DFT results

HSE06 run on ε-bismuth sesquioxide in Pccn finished: computed direct band gap = 3.27 eV, bandgap calculated with spin–orbit coupling (SOC) = 3.18 eV [experiment: Bi2O3 (P21/c): band gap = 2.8 eV (approximate); Bi2O3 (β, tetragonal, P-421c): band gap = 2.58 eV]